DFT results

[ωB97M-V//ωB97X-D3(BJ)] gaseous WF4(NH2)⁻, triplet, anion of: amidotetrafluorotungsten (remark: the singlet is spin-contaminated, so the true gap is probably about twice this): electronic energy of the singlet relative to the triplet = 0.27 eV
[LDA] perovskite SrTiO3 with 1 Zr for Ti in 4 formula units, (001) film at 0% biaxial strain, space group P1, pseudocubic axes a ≤ b, single domain at 0 K and fixed strain (remark: the same calculation in r2SCAN+rVV10 missed its lab check; for one orientation of the dopants; the cell is polar, so this may be a frozen ferroelectric's response; its symmetry isn't settled; omits the quantum motion that keeps real SrTiO3 non-polar): lowest principal static permittivity = 57.4, middle principal static permittivity = 98.1, highest principal static permittivity = 129
[RPBE//rev-vdW-DF2] loss of one H atom from adsorbed Hf(NH₂)Cl to the Hf/N-terminated HfN(100) surface, leaving Hf(NH)Cl* and H* (remark: this method puts whole depositions too far uphill; the program warned about an electronic state): reaction energy (each species adsorbed separately) = -0.42 eV
[LAK on r²SCAN geometries] amorphous Ga2O3, O atom (bonded to 3 Ga; 2.17 Å from the defect) at an O vacancy holding one H (charge +1; as H on metal; the missing O was bonded to 4 Ga; nearest metals Ga at 1.8 Å, Ga at 2.1 Å, Ga at 2.2 Å, Ga at 2.3 Å and Ga at 3.4 Å) (remark: such values missed their lab check; a learned potential made the glass): quadrupole coupling C_Q of ¹⁷O = 4.86 MHz